Computed values

Sc4HfTiIn6 (space group I4/mmm), +2.25% biaxial strain in the (001) plane, other dimensions held by PET-OMat-S (machine-learned potential) → lowest optical phonon at the zone centre (negative if imaginary) 57.32 cm⁻¹
Ca<sub>2</sub>PtN<sub>2</sub> (space group I4/mmm) by GGA-PBEsol → volume 15.6 Å³ per atom